Calculated properties

* Fe2PtPdSiGe (space group P4mm), (1,1) superlattice: MS0 formation energy from the elements -0.37 eV per atom
* MgPbP2 (space group I-42d): r2SCAN hole effective mass (harmonic mean over directions) 0.213 m_e
* Ti2Fe2Ni2GaAl (space group P-4m2): PBEsol magnetization M 0.14 Bohr magnetons per atom
* NbVTe4 (space group P-3m1), (1,1) superlattice: rev-vdW-DF2 DOS within ~0.4 eV of E_F 0.771 states/eV per atom, DOS spin polarization near E_F 18.64 %, largest atomic spin magnetic moment 0.936 Bohr magnetons
* Ba2Pt2InSnGe4 (space group P4mm), 1 + 1 superlattice: PBEsol volume 22.9 Å^3/atom
* BaSrO4 (space group C2/m), (1,1) superlattice: RS-DDH (remark: doubtful: the cells may differ in a second way, such as a distortion that only some of them made, so their differences needn't come from the stated change) calculated band-gap energy 5.12 eV
* Nb2ZrTiSi4 (space group Pm): r2SCAN DOS within ~0.4 eV of E_F 0.475 states/eV per atom
* Nb2IrPtSi2 (space group Pmc21), 1 + 1 superlattice: PET-OMat-S (machine-learned potential) volume 15.2 Å^3/atom